Computed values

DFT (r2SCAN) predicts that neutral V_As (3-fold site) in LaAs₅ (P2₁/m) (supercell of 36 atoms) (remark: doubtful: a label or description may not fit the structure that was computed) has a mean outward shift of the defect site's first shell of neighbours of -0.688 Å.
r2SCAN+D3(BJ) gives neutral Vac_Hf in SnVHf₂S₈ (P2/m) (supercell of 36 atoms) a mean outward shift of the defect site's first shell of neighbours of 0.005 Å and a largest shift of a host atom of 0.474 Å.
DFT (r2SCAN) gives neutral P_Al (site 2 of 3) in Al₃NP₂ (P-4m2) (supercell of 48 atoms) a mean outward shift of the defect site's first shell of neighbours of -0.041 Å and a largest shift of a host atom of 0.093 Å.
DFT (r2SCAN) gives neutral V_P (next to 2 Al and 2 In) in Al₃In₂P₅ (I-4m2) (supercell of 30 atoms) a mean outward shift of the defect site's first shell of neighbours of -0.202 Å and a largest shift of a host atom of 0.492 Å.
DFT (r2SCAN) gives neutral V_Cu (site 2 of 2) in Cu₃Pt₂ (C2/m) (supercell of 30 atoms) a mean outward shift of the defect site's first shell of neighbours of -0.023 Å and a largest shift of a host atom of 0.040 Å.
DFT (r2SCAN) predicts that neutral V_Co (site 2 of 2) in AuCo₂Sc₅ (Fmmm) (supercell of 32 atoms) has a mean outward shift of the defect site's first shell of neighbours of 0.007 Å and a largest shift of a host atom of 0.295 Å.
DFT (r2SCAN) gives neutral Br_Pb (site 1 of 2) in Pb₂NaCsBr₆ (R3) (supercell of 40 atoms) (remark: doubtful: the result may have an error that comes from the set-up or the analysis) a mean outward shift of the defect site's first shell of neighbours of -0.183 Å.
hybrid DFT (HSE06) gives neutral V_Cr in Cr₂ZnBaO₈ (R-3) (supercell of 36 atoms) a mean outward shift of the defect site's first shell of neighbours of -0.326 Å and a largest shift of a host atom of 0.491 Å.
DFT (r2SCAN) predicts that neutral Mg_Rh in RhMg₄Ca (Pmma) (supercell of 24 atoms) has a mean outward shift of the defect site's first shell of neighbours of 0.173 Å and a largest shift of a host atom of 0.240 Å.
DFT (PBEsol) predicts that a neutral H vacancy (12-fold site) in GdH3 (P-3c1) (24-atom cell) has a mean outward shift of the defect site's first shell of neighbours of 0.002 Å and a largest shift of a host atom of 0.389 Å.
DFT (r2SCAN) predicts that neutral V_Sn in SnCd₂GeAs₄ (I-42m) (supercell of 32 atoms) has a mean outward shift of the defect site's first shell of neighbours of -0.411 Å and a largest shift of a host atom of 0.453 Å.